Calculated properties

DFT-r2SCAN predicts that La$_{2}$CuAuIn$_{2}$Ga$_{4}$ in Pmm2, No. 25 (2 + 2 superlattice) has a mean distance from Au to its 5 nearest neighbours of 2.643 Å.